Within r²SCAN, La2 O1 Sn1 [P4/nmm] is found to have a free path beyond which half of the heat is carried at 300 K by the Boltzmann equation in r2SCAN of 29.2 nm and a share of the heat-carrying phonons' scattering that is by four-phonon collisions at 300 K by the Boltzmann equation in r2SCAN of 12.9 %.

Au1 O1 Y3 [Cmcm] was studied in r2SCAN+rVV10, where its free path beyond which half of the heat is carried at 300 K by the Boltzmann equation in r2SCAN equals 27.0 nm and its share of the heat-carrying phonons' scattering that is by four-phonon collisions at 300 K by the Boltzmann equation in r2SCAN equals 6.7 %.

Hf1 Te4 [P4/mcc] was studied in r²SCAN, where its free path beyond which half of the heat is carried at 300 K by the Boltzmann equation in r2SCAN equals 42.9 nm and its share of the heat-carrying phonons' scattering that is by four-phonon collisions at 300 K by the Boltzmann equation in r2SCAN equals 2.8 %.

Ir1 K4 O4 [C2/m] was studied in r²SCAN, where its free path beyond which half of the heat is carried at 300 K by the Boltzmann equation in r2SCAN equals 9.0 nm and its share of the heat-carrying phonons' scattering that is by four-phonon collisions at 300 K by the Boltzmann equation in r2SCAN equals 15.5 %.

AgCu2SbS4 [I-42m] was studied in r²SCAN, where its free path beyond which half of the heat is carried at 300 K by the Boltzmann equation in r2SCAN equals 21.4 nm and its share of the heat-carrying phonons' scattering that is by four-phonon collisions at 300 K by the Boltzmann equation in r2SCAN equals 30.7 %.

Within r2SCAN+rVV10, Mn1 Na2 S2 [Ibam] is found to have a free path beyond which half of the heat is carried at 300 K by the Boltzmann equation in r2SCAN of 15.2 nm and a share of the heat-carrying phonons' scattering that is by four-phonon collisions at 300 K by the Boltzmann equation in r2SCAN of 14.1 %.